| crystal | symmetry | case | method | remark | result |
|---|---|---|---|---|---|
| Mg6WTeO12 | R-3, rhombohedral | - | DFT-PBEsol | without LO-TO splitting | highest zone-center phonon frequency 832 cm-1 |
| ScZrCo2In | Cmmm | - | DFT-PBEsol | doubtful: it includes the strain energy of another functional's geometry | formation energy -0.36 eV/atom |
| Ga2Al3 | C2/m | -1.2% biaxial strain in the (001) plane | DFT-PBE | - | lattice constant a 9.379 Å; lattice constant b 2.910 Å; lattice constant c 7.127 Å; density 4.285 g/cm³; mean distance to the nearest neighbour 2.824 Å; shortest distance from Ga to its first shell of neighbours 2.815 Å |
| SnMgO2 | - | free-standing 2D crystal | r2SCAN+rVV10 | - | computed smallest direct gap 2.644 eV |
| Ni2CuSn | Pmm2, orthorhombic | - | vdW-DF-cx | - | formation energy -0.09 eV/atom |
| MnPdNi2 | Pmmm, orthorhombic | - | DFT (r2SCAN) | - | net magnetic moment 0.00 μB/atom |
| MoWRu4Co2 | P-6m2 | -2% biaxial strain in the (0001) plane | DFT-PBE | - | volume 13.4 Å³/atom |
| MgZn2O3 | P-3m1 | - | SevenNet-0 (machine-learned potential) | - | volume 10.0 Å³/atom |